At the HSE06 level, the Vac_Ga–S_As center in gallium arsenide (GaAs) (charge q = 0, electron spin 1, symmetry ≈ Cs) (remark: the ground state is unsure) shows a N↑ − N↓ summed over all As atoms of 1.70 electrons, a N↑ − N↓ summed over all Ga atoms of 0.29 electrons and a N↑ − N↓ summed over all S atoms of 0.01 electrons.